First-principles data

Task: estimate the r2SCAN result for AgZn2Al (space group I-4m2).
Answer: resistivity at 300 K 8.4 μΩ cm

Task: estimate the PBEsol result for WRu2 (space group P63/mmc).
Answer: resistivity at 300 K 16.3 μΩ cm

Task: estimate the PBEsol result for Cd3Pd (space group I4/mmm).
Answer: resistivity at 300 K 6.9 μΩ cm

Task: estimate the r2SCAN result for HfTi3Cu2 (space group P4mm).
Answer: resistivity at 300 K 36.5 μΩ cm

Task: estimate the PBEsol result for TiW2NbSi4 (space group Pmm2).
Answer: resistivity at 300 K 24.7 μΩ cm

Q: What does PBEsol give for Sr3Si5 (space group P-62m)?
A: The resistivity at 300 K is 90.6 μΩ cm.

Task: estimate the PBEsol result for Hf2BSe (space group P63/mmc) (on the lattice of Hf2CSe).
Answer: resistivity at 300 K 24.5 μΩ cm

Q: What does r2SCAN give for NbNiGe (space group P4/nmm)?
A: The resistivity at 300 K is 33.3 μΩ cm.